First-principles data

clinopyroxene magnesium metagermanate (C2/c), Au substituting for Mg (site 2 of 2), 25% Au / HSE06 hybrid DFT / lattice constant a 9.963 Å / lattice constant b 9.238 Å / lattice constant c 5.337 Å / mean distance from the doped site to its 6 nearest neighbours 2.356 Å / change in volume per atom 7.989 %
GaAl₂P₂Sb (I4̄m2), (100) surface, 4.0 Å film / DFT-LDA (remark: doubtful: it includes the strain energy of another functional's geometry) / surface energy 0.71 J/m2
Hf2PdSi2 (Immm), (100) surface, 7.6 Å film / DFT-LDA / work function 3.99 eV
La2Ni4AgP3 (P-4m2), neutral Ni interstitial, 30-atom cell, from the pure elements / HSE06 hybrid DFT (remark: doubtful: it includes the strain energy of another functional's geometry) / defect formation energy 0.85 eV
Rh-Sn compound RhSn₂ (I4/mcm), (101) surface, 8.5 Å film / rev-vdW-DF2 / work function 4.59 eV
Ba₈SnGe₃P₈ (P1) / r2SCAN meta-GGA / energy of formation -1.03 eV/atom
Sr-Zn-Sn compound Sr₂Zn₆Sn₃ (P31m), neutral Zn vacancy defect (8-fold site), 33-atom cell / HISS+SOC / density of states within about 0.4 eV of the Fermi level 0.258 states/eV per atom
CaLa₂RuO₆ (calcium lanthanum ruthenium oxide) (P2₁/c) / r2SCAN meta-GGA / lattice constant a 5.695 Å / lattice constant b 5.897 Å / lattice constant c 9.865 Å
ZrTi₄N₂ (zirconium titanium nitride) (R3̄m) / HSE06 hybrid DFT / density of states within about 0.4 eV of the Fermi level 0.682 states/eV per atom
Zr₅TaGe₄ (zirconium tantalum germanide) (P4/m), neutral Zr vacancy defect (4-fold site), 30-atom cell / r2SCAN meta-GGA / mean outward shift of the defect site's first shell of neighbours -0.031 Å / largest shift of a host atom 0.168 Å
AlSiO3 (P-31m), (10-10) surface, 8.2 Å film / r2SCAN+D4 / ionization energy 6.11 eV
Cs-Na-Li-Bi compound CsNa₂Li₃Bi₂ (P3m1) / DFT (PBEsol) / bulk modulus 15 GPa
stannite Cu2HgSiTe4 (I-42m), Sb substituting for Si, 1 in 5 / r2SCAN+SOC (remark: doubtful) / substitution energy 0.71 eV
Ga5AlAs2Sb4 (Pm), neutral Sb interstitial, 24-atom cell, from the pure elements / HSE06 hybrid DFT (remark: doubtful: it includes the strain energy of another functional's geometry) / defect formation energy 3.63 eV
NaIn2GaI4 (P2/m), neutral I-on-Na antisite, 32-atom cell / r2SCAN meta-GGA (remark: doubtful: the moment doesn't fit the electron count, so bands are partly filled on this k-mesh) / net spin moment of the cell 0.661 μB / largest spin moment on one atom 0.111 μB
MnCoFe₆Pt₂Ni₆ (Cm) / DFT (PBEsol) / net moment 1.55 μB/atom